Computed values

[GGA-PBE] MgFe3C2 (space group P6/mmm): lattice constant a = 5.076 Å, lattice constant c = 2.621 Å
[GGA-PBEsol] trigonal SnGe2 (space group P3m1): density of states within about 0.2 eV of the Fermi level = 0.069 states/eV per atom, shear modulus (Hill average) = 32.42 GPa, Young's modulus (Hill average) = 81.51 GPa, elastic constant C11 = 102.2 GPa, elastic constant C12 = 34.93 GPa, elastic constant C13 = 29.65 GPa
[GGA-PBE] rhombohedral Ge5Si9 (space group R3m): volume = 21.5 Å³ per atom
[GGA-PBEsol] Ca2TiFeO6 (space group P4/mmm): transverse speed of sound in a polycrystal = 4.928 km/s, elastic Debye temperature = 737.4 K